Simulation summary

Within HSE06, ZnAl2B6 (space group P6/mmm) (on the lattice of MgAl2B6) is found to have a DOS within ~0.2 eV of E_F of 0.082 states/eV per atom.

Within rev-vdW-DF2, V7Ta (space group I4/mmm) is found to have a DOS within ~0.2 eV of E_F of 1.708 states/eV per atom.

Within r²SCAN, Fe4ReV (space group F-43m) is found to have an average volume per atom of 12.5 Å^3/atom.

WTaSi3C5 (space group P3m1) was studied in PBEsol, where its calculated bandgap energy equals 0.00 eV.

Si6C5Sn (space group P3m1) was studied in v2-sregTM, where its calculated bandgap energy equals 0.00 eV.

Within PET-MAD-S 1.6 (machine-learned potential), AlPd2Ge (space group P21/c) is found to have a bulk modulus K of 120 GPa.

Within HSEsol, Cd2Mg2Se3Te (space group C2) is found to have a calculated E_g (direct) of 2.215 eV.

Sn2InAuCu (space group P3m1) was studied in HSE06, where its DOS within ~0.2 eV of E_F equals 0.382 states/eV per atom.